Simulation summary

Q: What does r2SCAN meta-GGA give for HfYSr2O6 [P21/c, #14]?
A: The shear modulus μ is 59.6 GPa, the Young's modulus E is 155 GPa, the Poisson's ratio (μ) is 0.30, the volumetric mass density is 6.09 g/cm³, the incompressibility K is 129 GPa and the A^U is 0.09.

Q: What does r2SCAN meta-GGA give for Fe3Hf2Ge [R-3m, #166]?
A: The magnetic polarization J is 0.59 T and the electron spin polarisation at εF is 8 %.

Q: What does r2SCAN meta-GGA give for EuGeP2O8 [C2/m, #12]?
A: The electron density-of-states effective mass is 0.38 m0, the effective density of states for electrons at room temperature is 5.8e+18 cm^-3, the energy distance to the next-lowest conduction band with the same spin orientation is 1.54 eV, the energy offset to the CBM of the other spin channel is 0.11 eV, the hole DOS effective mass is 38 m0 and the effective density of states for holes at room temperature is 6e+21 cm^-3.

Task: estimate the r2SCAN meta-GGA result for Ni9MnV2 [P4/mmm, #123].
Answer: V atomic magnetic moment μ(V) 0.23 Bohr magnetons and Mn atomic magnetic moment μ(Mn) 3.76 Bohr magnetons

Task: estimate the r2SCAN+rVV10 result for C10H8N2O8Se2V2 [P-1, #2].
Answer: electron band mass 13.00 m0

Task: estimate the r2SCAN meta-GGA result for Sr4Cu3Au [Pmm2].
Answer: ρλ figure of merit along the worst transport axis 32.2 ×10⁻¹⁶ Ω m²

Q: What does r2SCAN+U give for CoLaB5O10 [P21/c, #14]?
A: The magnetic polarization J is 0.22 T.

Q: What does r2SCAN meta-GGA give for CaAu10Bi [Pmmm]?
A: The reflectance at 450 nm is 47 %, the reflectance at 550 nm is 56 %, the reflectance at 633 nm is 67 % and the reflectance at 650 nm is 67 %.